Computed values

crystal; case; theory; remark; oxygen-17 hyperfine interaction tensor eigenvalue closest to zero [MHz]; ¹⁷O principal hyperfine coupling constant (middle by magnitude) [MHz]; principal component of A(¹⁷O) with the largest absolute value [MHz]; core-polarization contribution to the ¹⁷O isotropic hyperfine coupling constant [MHz]
corundum (aluminum oxide); (F_{O} + F_{O}) complex, charge -1, spin 1/2, about C1 symmetry, nucleus: O with 3 Al at 1.82 to 1.89 Å, 2.45 Å from the atom with the most spin; HSE06; this charge is never the stable one; -71.3; -71.5; -89.9; 3.62